Si_Co antisite 0.1 Å below the Co/Si-terminated CoSi(100) surface by r²SCAN+rVV10 on rescaled rev-vdW-DF2 geometries (remark: the same calculation in rev-vdW-DF2 missed its lab check on pure metals; the slab may have a lower magnetic state; the clean slab may be magnetic; run without spin, though it may be magnetic) → Si_Co defect formation energy (μ_Si from solid Si, μ_Co from ferromagnetic bulk Co) 0.39 eV
Al(CH3)2Cl adsorbed on Al/Co-terminated CoAl(110) precovered with 1.9 (EtCp) per nm², 1.6 nm² cell by r²SCAN+rVV10//rev-vdW-DF2 (remark: the same calculation in rev-vdW-DF2 missed its lab check on clean surfaces; the program warned about an electronic state; it may split as it lands; the slab's lower magnetic state isn't used) → energy of adsorption (negative = exothermic) -1.83 eV
reaction BCl2(AsH3)(g) + e⁻ → BCl(AsH3)(g) + Cl⁻(g) by r²SCAN-D4//ωB97X-D3(BJ) (remark: not checked against measurements; a ligand is only loosely held, with no true bond) → thermochemical onset at 0 K 0.71 eV
am-Ga2O3, O atom (neighbours Ga at 1.97 Å (which has 4 O), Ga at 2.00 Å (5 O), Ga at 2.03 Å (5 O), Ga at 2.24 Å (5 O)), defect-free, quenched sample 2, 1 eV broadening, energy scale calibrated to ZnO's measured peak by r²SCAN with a full core hole (remark: not checked against measurements; a learned potential made the glass) → peak absorption cross section at the oxygen K edge (1st peak out of 4) 1.70 Mb, O K-edge XANES peak height (absolute cross section, 2nd of 4 peaks) 0.67 Mb, O K-edge XANES peak cross-section (peak 3 of 4) 0.73 Mb, maximum cross-section of the 4th of 4 peaks in the O K-edge absorption spectrum 0.78 Mb